Calculated properties

compound & case & theory & sphere-integrated magnetic moment on the O after 5.84 fs [Bohr magnetons] & sphere-integrated magnetic moment on the O after 12.24 fs [Bohr magnetons] & sphere-integrated magnetic moment on the O after 20.28 fs [Bohr magnetons] & sphere-integrated magnetic moment on the O after 32.16 fs [Bohr magnetons] & sphere-integrated magnetic moment on the O after 47.57 fs [Bohr magnetons] & sphere-integrated magnetic moment on the O after 63.66 fs [Bohr magnetons] \\
\hline
monoclinic HfO$_2$(001) fluorinated with 7.6 bridging F/nm² & recoil ejection of O from the surface, kick 50° from the outward normal at a random open azimuth to the O atom with 2 O-Hf bonds to the surface, 0.21 Å below the highest atom, 1.06 nm² cell at 0 K, single trajectory after a 16.74 eV recoil & r2SCAN molecular dynamics & 0.00 & 0.00 & 0.80 & 1.04 & 1.22 & 1.30 \\